| compound | space group | system | theory | remark | result |
|---|---|---|---|---|---|
| ordered Cd0.2Zn0.8S | R3m, #160 | +0.75% [0001] uniaxial strain | Stillinger-Weber (force field) | - | strain-induced change in total energy 0.307 meV atom⁻¹; uniaxial stress σ (positive in tension) 0.636 GPa |
| Mo6InS8 | R-3 | -2.25% biaxial strain in the (0001) plane | r²SCAN | - | strain-induced change in total energy 5.422 meV atom⁻¹; half-trace of the in-plane stress tensor (compression negative) -1.953 GPa |
| orthorhombic LaInO3 | - | (001)-plane biaxial strain: +2%, cell clamped out of plane | PET-MAD-S 1.6 (machine-learned potential) | - | strain-induced change in total energy 11.21 meV atom⁻¹; half-trace of the in-plane stress tensor (compression negative) 6.091 GPa |
| BaCaTi2O6 | P4/mmm, #123 | (110) biaxial strain, ε = -0.8% | SevenNet-l3i5+D3(BJ) (machine-learned potential) | - | strain-induced change in total energy 1.712 meV atom⁻¹; half-trace of the in-plane stress tensor (compression negative) -2.854 GPa |
| KNaTa2O6 | P4/mmm, #123 | (110) biaxial strain, ε = -1.2% | GGA-PBE | - | strain-induced change in total energy 4.724 meV atom⁻¹; half-trace of the in-plane stress tensor (compression negative) -4.752 GPa |
| NbTi3O8 | Immm, #71 | (001) biaxial strain, ε = -0.5% | GGA-PBEsol | - | strain-induced change in total energy 1.102 meV atom⁻¹; half-trace of the in-plane stress tensor (compression negative) -3.011 GPa |
| MgZnW2O8 | P2 | +1.2% uniaxial strain along [001] | PET-OMAD-S+D3(BJ) (machine-learned potential) | - | strain-induced change in total energy 1.005 meV atom⁻¹; uniaxial stress σ (positive in tension) 2.451 GPa |
| HgMgSeTe | R3m, #160 | [11-20]–[0001] shear strain: +6.75% | CHGNet 0.3.0+D3(BJ) (machine-learned potential) | doubtful: it relaxed to a cell whose proportions differ from the given one's by over 8% | strain-induced change in total energy -2.483 meV atom⁻¹; tangential stress -0.094 GPa |
| Tl2Y2S3O | Pm, #6 | (001) biaxial strain, ε = -2% | PET-MAD-S 1.6 (machine-learned potential) | - | strain-induced change in total energy 7.651 meV atom⁻¹; half-trace of the in-plane stress tensor (compression negative) -2.493 GPa |
| GeSi5N8 | Pm | -2.4% biaxial strain in the (001) plane | MACE-MPA-0+D3(BJ) (machine-learned potential) | - | strain-induced change in total energy 18.00 meV atom⁻¹; half-trace of the in-plane stress tensor (compression negative) -11.52 GPa |
| Hf2Zr3S7Se3 | P3m1, #156 | (0001) biaxial strain, ε = -1.5% | rev-vdW-DF2 | - | strain-induced change in total energy 5.292 meV atom⁻¹; half-trace of the in-plane stress tensor (compression negative) -2.428 GPa |
| Ba2SnTiO6 | Fm-3m, #225 | +2% axial strain along [001] at fixed cross-section | GGA-PBEsol | - | strain-induced change in total energy 4.236 meV atom⁻¹; uniaxial stress σ (positive in tension) 5.270 GPa |
| Al2Ga4P3As3 | P1, #1 | -3% axial strain along [010] at fixed cross-section | GFN1-xTB (tight binding) | - | strain-induced change in total energy 7.103 meV atom⁻¹; uniaxial stress σ (positive in tension) -3.592 GPa |
| ordered Ga0.5Al0.5P | Cm, #8 | (001)-plane biaxial strain: +1.6%, cell clamped out of plane | GGA-PBEsol | - | strain-induced change in total energy 6.135 meV atom⁻¹; half-trace of the in-plane stress tensor (compression negative) 3.042 GPa |
| rock-salt BaS | Fm-3m | -2% uniaxial strain along [001] | GGA-PBE | - | strain-induced change in total energy 3.999 meV atom⁻¹; uniaxial stress σ (positive in tension) -1.947 GPa |
| Ag3Cu3Sn2 | Pm | -0.75% biaxial strain in the (001) plane | PET-OMAD-S (machine-learned potential) | - | strain-induced change in total energy 0.413 meV atom⁻¹; half-trace of the in-plane stress tensor (compression negative) -0.549 GPa |
| cobalt pentlandite (Co9S8) | - | (001) biaxial strain, ε = +1.5% | MACE-MPA-0 (machine-learned potential) | - | strain-induced change in total energy 4.319 meV atom⁻¹; half-trace of the in-plane stress tensor (compression negative) 3.269 GPa |
| In4PAsSb2 | P3m1, #156 | (0001) biaxial strain, ε = -2.25% | GGA-PBE | - | strain-induced change in total energy 9.905 meV atom⁻¹; half-trace of the in-plane stress tensor (compression negative) -2.236 GPa |
| Li2CoMn3O8 | R3m, #160 | (0001) biaxial strain, ε = +0.5% | SevenNet-0 (machine-learned potential) | - | strain-induced change in total energy 0.354 meV atom⁻¹; half-trace of the in-plane stress tensor (compression negative) 1.102 GPa |
| Mn2CuAuIn8 | P422, #89 | -2% [110] uniaxial strain | PET-OMat-S (machine-learned potential) | - | strain-induced change in total energy 1.999 meV atom⁻¹; uniaxial stress σ (positive in tension) -1.535 GPa |
| LiBiS2 | P4/mmm | +1.5% biaxial strain in the (001) plane | GGA-PBE | - | strain-induced change in total energy 3.798 meV atom⁻¹; half-trace of the in-plane stress tensor (compression negative) 1.888 GPa |
| α-GeTe | - | +2.4% [0001] uniaxial strain | SCAN | - | strain-induced change in total energy 1.956 meV atom⁻¹; uniaxial stress σ (positive in tension) 1.028 GPa |
| WGeSi | I4mm, #107 | (001) biaxial strain, ε = +1.5% | PET-OMAD-S (machine-learned potential) | - | strain-induced change in total energy 8.448 meV atom⁻¹; half-trace of the in-plane stress tensor (compression negative) 6.219 GPa |
| ordered Ge0.625Si0.375 | Cm, #8 | (001) biaxial strain, ε = -4.5% | PET-OMAD-S (machine-learned potential) | - | strain-induced change in total energy 44.51 meV atom⁻¹; half-trace of the in-plane stress tensor (compression negative) -7.645 GPa |
| Fe3Co2 | Fmmm, #69 | (100) biaxial strain, ε = -1% | MACE-MPA-0 (machine-learned potential) | - | strain-induced change in total energy 1.313 meV atom⁻¹; half-trace of the in-plane stress tensor (compression negative) -1.767 GPa |
| B20 RuSi | - | (001) biaxial strain, ε = +0.75% | r²SCAN | - | strain-induced change in total energy 1.402 meV atom⁻¹; half-trace of the in-plane stress tensor (compression negative) 2.289 GPa |
| wurtzite InN | - | -1.5% [0001] uniaxial strain | GGA-PBE | - | strain-induced change in total energy 1.896 meV atom⁻¹; uniaxial stress σ (positive in tension) -2.418 GPa |
| TiSiO4 | F-43m | +2.4% shear strain between [110] and [001] | PET-MAD-S 1.6 (machine-learned potential) | - | strain-induced change in total energy 1.195 meV atom⁻¹; tangential stress 0.808 GPa |
| Ga4AlPAs4 | R3m, #160 | (0001)-plane biaxial strain: +2%, cell clamped out of plane | GGA-PBEsol | - | strain-induced change in total energy 9.192 meV atom⁻¹; half-trace of the in-plane stress tensor (compression negative) 3.307 GPa |
| Al | Fm-3m | +2% biaxial strain in the (001) plane, other dimensions held | GGA-PBEsol | doubtful | strain-induced change in total energy 8.558 meV atom⁻¹ |
| BaSrHfTiO6 | Pmmm, #47 | (100) biaxial strain, ε = -2% | r²SCAN | - | strain-induced change in total energy 13.76 meV atom⁻¹; half-trace of the in-plane stress tensor (compression negative) -8.657 GPa |
| SiGe | Pm | +2% biaxial strain in the (001) plane | GFN1-xTB (tight binding) | - | strain-induced change in total energy 8.816 meV atom⁻¹; half-trace of the in-plane stress tensor (compression negative) 2.935 GPa |